Computed values

Task: estimate the r²SCAN+D3(BJ)-ATM result for a gallium-on-cadmium substitution (next to 1 S and 3 Se) in Cd5 Mg1 S2 Se4 in R3, No. 146 (1 of 10 replaced).
Answer: substitutional energy 1.28 eV

Q: What does WC give for the (10-10) surface of Pd6SnSb2 in P-62m (19.3 Å film) (remark: doubtful: it includes the strain energy of another functional's geometry)?
A: The surface energy σ is 1.23 J/m2.

Task: estimate the HSE result for Sc4 Se3 Si1(100) surface in I4/mmm, No. 139 (13.5 Å thin film).
Answer: DOS within ~0.2 eV of EF 0.371 states/eV per atom

Q: What does DD-r²SCANH give for a neutral nitrogen vacancy (site 2 of 6) in Al3 Ga2 N6 Sc1 in P3m1, No. 156 (periodic cell with 36 atoms) (remark: doubtful)?
A: The theoretical widest gap in the density of states around EF is 1.655 eV.

Q: What does HSE give for the (10-10) surface of Rb2AuCl in R-3m (6.8 Å film)?
A: The surface energy σ is 0.25 J/m2.

Q: What does AM05 give for a tantalum-on-vanadium substitution in Ni3 Se4 V1 in P-43m, No. 215 (1 of 4 replaced) (remark: doubtful: it includes the strain energy of another functional's geometry)?
A: The substitutional energy is 0.21 eV.

Q: What does r²SCAN give for a zinc-on-aluminum substitution in Ag2 Al1 Ga1 Se4 in I-4, No. 82 (1 of 4 replaced)?
A: The substitutional energy is 1.59 eV.

Task: estimate the GGA-PBEsol result for B1 Ga2 In2 N1 P4 in Cm, No. 8.
Answer: average nearest-neighbor distance for gallium atoms 2.204 Å and average nearest-neighbor distance for indium atoms 2.369 Å

Q: What does PET-OMAD-S (machine-learned potential) give for a neutral Ti-on-Au antisite in Ti6PtAu in Pm-3 (32-atom cell, from the pure elements)?
A: The E_f is 1.99 eV.

Task: estimate the r²SCAN+rVV10 result for a neutral sulfur self-interstitial in As5 S1 Y6 in C2/m, No. 12 (36-atom supercell, referenced to the pure elements) (remark: doubtful: it includes the strain energy of another functional's geometry).
Answer: E_f 1.47 eV

Task: estimate the HSE result for a lead-on-silver substitution in Ag1 Bi2 F1 O3 in P2₁/m, No. 11 (1 of 4 replaced).
Answer: theoretical widest gap in the density of states around EF 2.294 eV and theoretical gap between the highest occupied and lowest unoccupied levels 0.000 eV

Task: estimate the r²SCAN+SOC result for Ge2 Ta1 Zr2(100) surface in P4/mbm, No. 127 (10.4 Å thin film).
Answer: DOS within ~0.2 eV of EF 0.745 states/eV per atom